crystal, space group, system, method, result
TiTaRu2Ga4, P4mm, -, GGA-PBEsol, density of states within about 0.2 eV of the Fermi level 0.683 states/eV per atom
Sc4GeSe3, Cmmm, -, PBEsol+SOC, density of states within about 0.2 eV of the Fermi level 0.447 states/eV per atom
BaAu3Ni2, P6/mmm, -, PBEsol+SOC, density of states within about 0.2 eV of the Fermi level 0.630 states/eV per atom
Ti4CoAl3, Cm, +1% (001) biaxial strain, DFT-LDA, density of states within about 0.2 eV of the Fermi level 0.971 states/eV per atom
InAu2Sb, P4/mmm, +0.5% uniaxial strain along [100], HSE, density of states within about 0.2 eV of the Fermi level 0.329 states/eV per atom; mean Fermi velocity 12.11 10⁵ m/s
Zr2IrNi, Amm2, on the lattice of Zr2CoNi, DFT-LDA, density of states within about 0.2 eV of the Fermi level 0.709 states/eV per atom; mean Fermi velocity 3.592 10⁵ m/s
Ti3Pd5, P4/mmm, -2.4% strain applied along the [100] axis, WC, density of states within about 0.2 eV of the Fermi level 0.736 states/eV per atom
UAgGa, P63/mmc, -, GGA-PBEsol, density of states within about 0.2 eV of the Fermi level 1.380 states/eV per atom; spin polarisation near the Fermi level 50.04 %; largest spin moment on one atom 2.205 μB